Computed values

niobium oxide dichloride [C2] | r2SCAN+D4 | density 3.63 g/cm³ | energy above competing phases -38 meV/atom